Compound & Symmetry & System & Theory & one-dimensional root mean square displacement of antimony atoms at 298 K (PBEsol) [Å] \\
\hline
tetragonal titanium technetium ruthenium antimonide TiTcRuSb & P4/nmm & element: Sb & PBEsol, harmonic & 0.056 \\
hexagonal hafnium zinc antimonide Hf₆ZnSb₂ & P6̄2m & element: Sb & PBEsol, harmonic & 0.066 \\
cubic tantalum osmium antimonide TaOsSb & F4̄3m & element: Sb & PBEsol, harmonic & 0.060 \\